Simulation summary

With r2SCAN meta-GGA, we obtain for monoclinic ordered In0.25Ga0.25Al0.5Sb [C2/m, #12] a DOS within ~0.4 eV of E_F of 0.513 states/eV per atom, a G_Hill of 19.11 GPa, a polycrystalline Young's modulus (Hill) of 51.86 GPa, a highest zone-center phonon frequency of the computed cell of 206.4 cm⁻¹, an isotropic Poisson ratio (VRH) of 0.357 and a polycrystalline longitudinal sound velocity of 3.758 km s⁻¹.

With r2SCAN meta-GGA, we obtain for orthorhombic SrNiSiGe2 [Fmm2, #42] a DOS within ~0.4 eV of E_F of 0.330 states/eV per atom, a highest zone-center phonon frequency of the computed cell of 319.2 cm⁻¹ and a formation energy referenced to the I4mm phases of SrNiSi3 and SrNiGe3 of 14.32 meV/atom.

Calculations on trigonal V3Ta2NbC6 [P-3m1, #164] with r2SCAN meta-GGA yield a DOS within ~0.4 eV of E_F of 0.419 states/eV per atom.

Calculations on ZrTiO2 [P321] with DFT (PBEsol) yield a DOS within ~0.4 eV of E_F of 0.218 states/eV per atom, a G_Hill of 127.4 GPa, a polycrystalline Young's modulus (Hill) of 320.9 GPa, a highest zone-center phonon frequency of the computed cell of 597.1 cm⁻¹, a formation energy referenced to the P-62m phases of TiO and ZrO of 42.04 meV/atom and an isotropic Poisson ratio (VRH) of 0.260.

With HISS, we obtain for monoclinic Co2CdGe2 [C2/m, #12] a DOS within ~0.4 eV of E_F of 0.424 states/eV per atom.

Calculations on orthorhombic MgScCo2Ni2 [Imm2, #44] with DFT-LDA yield a DOS within ~0.4 eV of E_F of 1.154 states/eV per atom, a DOS spin polarization near E_F of -33.11 % and a highest spin magnetic moment among all atomic sites of 0.926 Bohr magnetons.

Calculations on Y3Sb2Se [C2/m] with DFT-LDA yield a DOS within ~0.4 eV of E_F of 0.315 states/eV per atom.

Calculations on tetragonal HfNb3Ru2Zn2 [I4mm, #107] with r²SCAN+SOC yield a DOS within ~0.4 eV of E_F of 0.739 states/eV per atom.

With HSE06 hybrid DFT, we obtain for tetragonal Y8Si5C [I-4, #82] (biaxially strained by +2.4% in the (001) plane, cell otherwise fixed) a DOS within ~0.4 eV of E_F of 0.271 states/eV per atom, a strain energy per atom of 15.09 meV/atom and a ⟨σ_∥⟩ (tension positive) of 4.044 GPa.

With HISS, we obtain for tetragonal HfVGa [P4/nmm, #129] a DOS within ~0.4 eV of E_F of 0.529 states/eV per atom.

Calculations on rhombohedral ordered Cu3Se0.5S1.5 [R3, #146] with DFT (PBEsol) yield a DOS within ~0.4 eV of E_F of 0.695 states/eV per atom, a G_Hill of 22.29 GPa, a polycrystalline Young's modulus (Hill) of 61.83 GPa, a highest zone-center phonon frequency of the computed cell of 306.1 cm⁻¹, a formation energy referenced to the R32 phases of Cu3S2 and Cu3Se2 of 3.244 meV/atom and an isotropic Poisson ratio (VRH) of 0.387.

With r2SCAN meta-GGA, we obtain for cubic TiTe2 [Fd-3m, #227] a DOS within ~0.4 eV of E_F of 0.441 states/eV per atom, a G_Hill of 18.62 GPa, a polycrystalline Young's modulus (Hill) of 47.50 GPa, an elastic stiffness c11 of 55.91 GPa, an elastic stiffness c12 of 24.97 GPa and an elastic stiffness c44 of 21.07 GPa.

With DFT-LDA, we obtain for cubic NiPt3Si8 [Pm-3m, #221] a DOS within ~0.4 eV of E_F of 0.339 states/eV per atom.

Calculations on monoclinic Hf2TiSnSe8 [C2/m, #12] with r2SCAN meta-GGA yield a DOS within ~0.4 eV of E_F of 0.194 states/eV per atom.

Calculations on orthorhombic Nb2MoIn9 [Fmmm, #69] with DFT (PBEsol) yield a DOS within ~0.4 eV of E_F of 0.462 states/eV per atom, a DOS spin polarization near E_F of 13.91 %, a G_Hill of 31.25 GPa, a polycrystalline Young's modulus (Hill) of 85.38 GPa, a highest zone-center phonon frequency of the computed cell of 192.3 cm⁻¹ and a highest spin magnetic moment among all atomic sites of 0.470 Bohr magnetons.

With DFT (PBEsol), we obtain for monoclinic Ca2Cu2Ga [C2/m, #12] a DOS within ~0.4 eV of E_F of 0.521 states/eV per atom.

Calculations on magnetite (Fe3O4) ([001] axis strained uniaxially by +3%) with HSE06 hybrid DFT yield a DOS within ~0.4 eV of E_F of 0.188 states/eV per atom, a DOS spin polarization near E_F of -100 %, a highest spin magnetic moment among all atomic sites of 4.009 Bohr magnetons, a strain energy per atom of 3.962 meV/atom and an axial stress under uniaxial loading (tensile positive) of 4.551 GPa. When unstrained Fe3O4 (Fd-3m) is measured, the ordered moment is 3.7 μB (powder, for Fe, 298 K, B (octahedral) site, room temperature uncertain).

Calculations on GeSi9C2 [Pmm2] (+0.8% uniaxial strain along [100]) with revTPSS yield a DOS within ~0.4 eV of E_F of 0.061 states/eV per atom.

With HSEsol, we obtain for Ca2La4Pd3Pt3 [I4/mmm] a DOS within ~0.4 eV of E_F of 0.461 states/eV per atom.

Calculations on monoclinic In6SbAs5 [Cm, #8] with r2SCAN meta-GGA yield a DOS within ~0.4 eV of E_F of 0.059 states/eV per atom.

With rev-vdW-DF2, we obtain for orthorhombic ordered Hf0.25Zr0.25Ti0.5TaGe [Amm2, #38] (pressure: 16 GPa) a DOS within ~0.4 eV of E_F of 0.516 states/eV per atom.

Calculations on monoclinic ordered TiPtS1.5Se2.5 [Pm, #6] with optB86b-vdW yield a DOS within ~0.4 eV of E_F of 0.317 states/eV per atom.

Calculations on CoPtSi4 [P4/mmm] with r2SCAN meta-GGA (remark: doubtful) yield a DOS within ~0.4 eV of E_F of 0.242 states/eV per atom.

Calculations on trigonal In2Al4N3As3 [P3m1, #156] (at the lattice parameters of Ga2Al4N3As3) with optB88-vdW yield a DOS within ~0.4 eV of E_F of 0.092 states/eV per atom.

With r²SCAN+rVV10, we obtain for Mg3Y6Cu2Ni [Cmmm] (+1% biaxial strain in the (010) plane) a DOS within ~0.4 eV of E_F of 0.699 states/eV per atom, a strain energy per atom of 1.156 meV/atom and a ⟨σ_∥⟩ (tension positive) of 0.782 GPa.

Calculations on trigonal HgGeTe [P3m1, #156] with HSE06 hybrid DFT yield a DOS within ~0.4 eV of E_F of 0.140 states/eV per atom.

With DFT (PBEsol), we obtain for monoclinic Nb6Pt3CuNi2 [C2/m, #12] (pressure: 20 GPa) a DOS within ~0.4 eV of E_F of 0.606 states/eV per atom.

With HSE06 hybrid DFT, we obtain for tetragonal HfVGe [P4/nmm, #129] a DOS within ~0.4 eV of E_F of 0.324 states/eV per atom.

With vdW-DF, we obtain for orthorhombic Ta2AlW6Ti3 [Imm2, #44] a DOS within ~0.4 eV of E_F of 0.933 states/eV per atom.

Calculations on tetragonal Au2Pb2BiSb [P-4m2, #115] with DFT (PBEsol) (remark: doubtful) yield a DOS within ~0.4 eV of E_F of 0.346 states/eV per atom.

Calculations on cubic ordered Mo0.75W0.25O2 [Pm-3m, #221] with DFT-LDA (remark: doubtful: a missing or small moment may come from starting with too little spin, or none) yield a DOS within ~0.4 eV of E_F of 0.664 states/eV per atom, a DOS spin polarization near E_F of -23.71 % and a highest spin magnetic moment among all atomic sites of 1.385 Bohr magnetons.

With mTASK, we obtain for trigonal FeHfSb2 [P-3m1, #164] a DOS within ~0.4 eV of E_F of 0.456 states/eV per atom.